{"compound": "C16H15N", "space_group": "P21", "method": "r2SCAN+rVV10", "electron density of states mass [m_e]": 2.5, "effective density of conduction states at 300 K [per cm³]": 1e+20, "distance to the next conduction band [eV]": 0.23, "hole mass [m_e]": 6.3, "hole density of states mass [m_e]": 5.9, "effective density of valence states at 300 K [per cm³]": 3.6e+20}
{"compound": "Ca3Fe2Si3O12", "space_group": "Ia-3d", "method": "r2SCAN+U", "electron density of states mass [m_e]": 16, "effective density of conduction states at 300 K [per cm³]": 1.7e+21, "distance to the next conduction band of its spin [eV]": 0.00, "hole mass [m_e]": 10, "hole density of states mass [m_e]": 12, "effective density of valence states at 300 K [per cm³]": 1.1e+21}
{"compound": "La3YCu2O8", "space_group": "P4mm", "method": "r2SCAN meta-GGA", "electron density of states mass [m_e]": 1.5, "effective density of conduction states at 300 K [per cm³]": 4.5e+19, "distance to the next conduction band of its spin [eV]": 0.19, "hole mass [m_e]": 0.52, "hole density of states mass [m_e]": 1.8, "effective density of valence states at 300 K [per cm³]": 6e+19}
{"compound": "Ba1 Cr3 Cs1 F12", "space_group": "C2/c", "method": "r2SCAN+U", "electron density of states mass [m_e]": 8.8, "effective density of conduction states at 300 K [per cm³]": 6.6e+20, "distance to the next conduction band of its spin [eV]": 0.00, "distance to the conduction bottom of the other spin [eV]": 0.08, "hole density of states mass [m_e]": 15, "effective density of valence states at 300 K [per cm³]": 1.5e+21}
{"compound": "O8 P2 Tl1 U1", "space_group": "P-3m1", "method": "r2SCAN+U", "electron density of states mass [m_e]": 7.3, "effective density of conduction states at 300 K [per cm³]": 5e+20, "distance to the next conduction band of its spin [eV]": 0.07, "distance to the conduction bottom of the other spin [eV]": 0.24, "hole density of states mass [m_e]": 22, "effective density of valence states at 300 K [per cm³]": 2.7e+21}
{"compound": "Ba5 O14 V5", "space_group": "C2/m", "method": "r2SCAN+U", "electron density of states mass [m_e]": 8.3, "effective density of conduction states at 300 K [per cm³]": 6e+20, "distance to the next conduction band of its spin [eV]": 0.00, "distance to the conduction bottom of the other spin [eV]": 0.47, "hole mass [m_e]": 2.6, "hole density of states mass [m_e]": 1.8}
{"compound": "Cl6 Ga1 K1 Tl2", "space_group": "P-3m1", "method": "r2SCAN+rVV10", "electron density of states mass [m_e]": 0.83, "effective density of conduction states at 300 K [per cm³]": 1.9e+19, "distance to the next conduction band [eV]": 1.29, "hole mass [m_e]": 2.1, "hole density of states mass [m_e]": 7.1, "effective density of valence states at 300 K [per cm³]": 4.8e+20}
{"compound": "NiFe2Br8", "space_group": "C2/m", "method": "r2SCAN+U+rVV10", "electron density of states mass [m_e]": 9.4, "effective density of conduction states at 300 K [per cm³]": 7.2e+20, "distance to the next conduction band of its spin [eV]": 0.00, "hole mass [m_e]": 5.7, "hole density of states mass [m_e]": 6.2, "effective density of valence states at 300 K [per cm³]": 3.9e+20}
{"compound": "ordered Ba3As1.5P0.5", "space_group": "P21/c", "method": "r2SCAN+rVV10", "electron density of states mass [m_e]": 0.27, "effective density of conduction states at 300 K [per cm³]": 3.6e+18, "distance to the next conduction band [eV]": 0.71, "hole mass [m_e]": 1.8, "hole density of states mass [m_e]": 1.8, "effective density of valence states at 300 K [per cm³]": 6.1e+19}
{"compound": "O4 Si1 Sm2 Te1", "space_group": "Pbcm", "method": "r2SCAN meta-GGA", "electron density of states mass [m_e]": 1.2, "effective density of conduction states at 300 K [per cm³]": 3.5e+19, "distance to the next conduction band [eV]": 0.07, "hole mass [m_e]": 1.1, "hole density of states mass [m_e]": 2.9, "effective density of valence states at 300 K [per cm³]": 1.3e+20}
{"compound": "C12H26Br2N2O2", "space_group": "P-1", "method": "r2SCAN+rVV10", "electron density of states mass [m_e]": 2.0, "effective density of conduction states at 300 K [per cm³]": 7.1e+19, "distance to the next conduction band [eV]": 0.41, "hole mass [m_e]": 4.5, "hole density of states mass [m_e]": 7.1, "effective density of valence states at 300 K [per cm³]": 4.8e+20}
{"compound": "Al1 Co1 Fe1 O4", "space_group": "P41", "method": "r2SCAN+U", "electron density of states mass [m_e]": 15, "effective density of conduction states at 300 K [per cm³]": 1.5e+21, "distance to the next conduction band of its spin [eV]": 0.00, "distance to the conduction bottom of the other spin [eV]": 1.00, "hole mass [m_e]": 1.8, "hole density of states mass [m_e]": 1.2}
{"compound": "Ge1 Na4 O6 Pd1", "space_group": "C2", "method": "r2SCAN meta-GGA", "electron density of states mass [m_e]": 6.1, "effective density of conduction states at 300 K [per cm³]": 3.8e+20, "distance to the next conduction band [eV]": 0.29, "hole mass [m_e]": 6.5, "hole density of states mass [m_e]": 9.4, "effective density of valence states at 300 K [per cm³]": 7.3e+20}
{"compound": "B2 Ni4 O25 S6", "space_group": "P-3", "method": "r2SCAN+U", "electron density of states mass [m_e]": 24, "effective density of conduction states at 300 K [per cm³]": 3e+21, "distance to the next conduction band of its spin [eV]": 0.00, "distance to the conduction bottom of the other spin [eV]": 2.07, "hole mass [m_e]": 12, "hole density of states mass [m_e]": 9.8}
{"compound": "Gd2S3-type Y2O3", "space_group": "Pnma", "method": "r2SCAN meta-GGA", "electron density of states mass [m_e]": 0.69, "effective density of conduction states at 300 K [per cm³]": 1.4e+19, "distance to the next conduction band [eV]": 0.49, "hole mass [m_e]": 2.6, "hole density of states mass [m_e]": 5.6, "effective density of valence states at 300 K [per cm³]": 3.4e+20}
{"compound": "Br6 Li2 Mo1", "space_group": "R-3", "method": "r2SCAN+U+rVV10", "electron density of states mass [m_e]": 0.65, "effective density of conduction states at 300 K [per cm³]": 1.3e+19, "distance to the next conduction band of its spin [eV]": 2.71, "distance to the conduction bottom of the other spin [eV]": 1.69, "hole mass [m_e]": 1.9, "hole density of states mass [m_e]": 3.7}